First-principles data

The reaction [C6H5S]* + HfCl4 → Cl* + [C6H5S]HfCl3* at a full inhibitor layer of benzenethiol (bound by PhSH → C6H5S* + ½ H2; 2.0 per nm²), less one molecule per cell, on bare W(110) (1.48 nm² cell, gas at 10 Pa) was studied in transition-state theory on r2SCAN+rVV10 (remark: not checked against measurements; a higher saddle may lie on the way; with estimated vibrations), where its log10 of the forward prefactor in s⁻¹ at 250 °C, with the adsorbed state as the initial state equals 13.1 and its log10(k/s⁻¹) from the adsorbed state at 250 °C equals 4.1.